DFT results

Compound  Symmetry  Functional  Remark  Formation energy [eV per atom]
Mg2ZrO4  Pbam  SevenNet-l3i5 (machine-learned potential)  -  -2.88
SrAl2  I41/amd  PBEsol  -  -0.19
Ba2ScZrO6  Fm-3m  MS-B86bl  doubtful: it includes the strain energy of another functional's geometry  -2.97
ordered Ba0.5Sr0.5Te  P4/mmm  PBEsol  -  -1.74
Zr4TiVN6  P3m1  SevenNet-0 (machine-learned potential)  -  -1.53
Rh3Zn2Sb  P-3m1  r2SCAN+SOC  -  -0.47
ordered Ba0.5Sr0.25Ca0.25  P4mm  HSE06  doubtful: it includes the strain energy of another functional's geometry  0.02
BaIrSiO6  P312  PBEsol  doubtful  -1.94
La2PSe  R-3m  vdW-DF3-opt1  doubtful: it includes the strain energy of another functional's geometry  -1.90
Ti4RhAu3  I4/mmm  optPBE-vdW  -  -0.44
FeCu2Zn4  I4/mmm  PBEsol  -  0.09
PtNi2Ga  I-4m2  rMS-RPBEl  -  -0.40
Bi4Se4I3Br  Cm  r2SCAN+D4  doubtful: it includes the strain energy of another functional's geometry  -0.64
V4ZnC2Sb  P-6m2  r2SCAN+SOC  -  -0.36
Rb2AuF  R-3m  SevenNet-0+D3(BJ) (machine-learned potential)  -  -1.37
RbTlS5  Cm  r²SCAN  -  -0.48